1. tetragonal BaSrMgZn [No. 99]: r²SCAN real dielectric function ε1(633 nm) -4.2, dielectric loss factor ε″ at 633 nm wavelength 12
2. cubic ScHf3N4 [No. 221]: r²SCAN real dielectric function ε1(633 nm) -12, dielectric loss factor ε″ at 633 nm wavelength 1.2
3. YMg11Cu [C2/m]: r²SCAN real dielectric function ε1(633 nm) -20, dielectric loss factor ε″ at 633 nm wavelength 24
4. Y2Pd2Ge3 [Cmcm]: r²SCAN real dielectric function ε1(633 nm) 8.4, dielectric loss factor ε″ at 633 nm wavelength 18
5. Mg2Rh3Sn2 [R3m]: r²SCAN real dielectric function ε1(633 nm) -7.0, dielectric loss factor ε″ at 633 nm wavelength 16
6. orthorhombic Sr3SnGe3 [No. 63]: r²SCAN real dielectric function ε1(633 nm) 7.7, dielectric loss factor ε″ at 633 nm wavelength 17
7. Ca2Pd3ZnSi4 [P-4m2]: r²SCAN real dielectric function ε1(633 nm) -9.0, dielectric loss factor ε″ at 633 nm wavelength 10
8. monoclinic YbCuW2O8 [No. 13]: r²SCAN real dielectric function ε1(633 nm) 6.6, dielectric loss factor ε″ at 633 nm wavelength 0.89